ZnSn3O4 (P4mm); GW (G₀W₀@r2SCAN); theoretical Eg^dir 1.946 eV
intermetallic Ag7Al (Fmmm), under +4.5% shear between [010] and [100]; SG4; theoretical energy band gap 0.00 eV
intermetallic Co2NiCuAl4 (Amm2); r²SCAN; density of states within about 0.2 eV of the Fermi energy 0.459 states/eV per atom; Voigt–Reuss–Hill shear modulus 89.79 GPa; Young's modulus E in the Hill approximation 230.2 GPa; Poisson's ratio (Voigt–Reuss–Hill average) 0.282; polycrystalline longitudinal sound velocity 6.942 km/s; polycrystalline shear wave velocity 3.826 km/s
Pb2SnTiO6 (Fm-3m); LDA (remark: doubtful: it includes the strain energy of another functional's geometry); E_f -2.14 eV/atom
ordered HgSe0.5Te0.5 (Pmmn); rSCAN; density of states within about 0.2 eV of the Fermi energy 0.519 states/eV per atom
intermetallic MnTaMoIr (F-43m); PBEsol; volume 14.8 Å³/atom
LaNiO2 (lanthanum nickel oxide) (P4/mmm), pressure: 15 GPa; r²SCAN; density of states within about 0.2 eV of the Fermi energy 0.130 states/eV per atom; near-EF spin polarization 50.25 %; largest local spin magnetic moment μ_spin 0.886 Bohr magnetons
As3 B2 Bi1 In2 (Fmm2); r²SCAN; density of states within about 0.2 eV of the Fermi energy 0.420 states/eV per atom
ScHfTaO6 (scandium hafnium tantalum oxide) (P-31c); PBEsol; theoretical Eg^dir 3.720 eV
intermetallic Hf3IrPdIn3 (P-6), +2% equibiaxial strain in (11-20); PBEsol (remark: doubtful); E(ε) − E(0) 9.293 meV/atom
In5 Li1 S4 Se4 (P-42m), +1% strain applied along the [110] axis; PET-OMAD-S (machine-learned potential); E(ε) − E(0) 0.460 meV/atom; σ (uniaxial, tension positive) 0.555 GPa
B1 C2 V6 (R-3), -1% equibiaxial strain in (0001); r²SCAN; cell parameter a 4.968 Å; cell parameter along the c axis 13.66 Å; calculated density 5.811 g cm⁻³; average nearest-neighbour interatomic distance 2.025 Å; min. B–1NN distance 2.061 Å; longest B bond length in the first coordination shell 2.061 Å
anti-CdI2-type Ti2O, under +4.5% shear between [0001] and [1-100]; r²SCAN; average nearest-neighbour interatomic distance 2.129 Å; min. Ti–1NN distance 2.129 Å; longest Ti bond length in the first coordination shell 2.174 Å
intermetallic YTiAu6 (Pmm2); HSE06 (remark: doubtful: it includes the strain energy of another functional's geometry); E_f -0.51 eV/atom
C1 Cr1 N2 V2 (Fmmm), +1% equibiaxial strain in (001); PBEsol; density of states within about 0.4 eV of the Fermi energy 0.741 states/eV per atom; largest local spin magnetic moment μ_spin 1.270 Bohr magnetons; E(ε) − E(0) 3.707 meV/atom; average in-plane normal stress (+ tensile, − compressive) 7.146 GPa
MgZr3As (magnesium zirconium arsenide) (Pm-3m); MACE-MPA-0 (machine-learned potential); volume 25.6 Å³/atom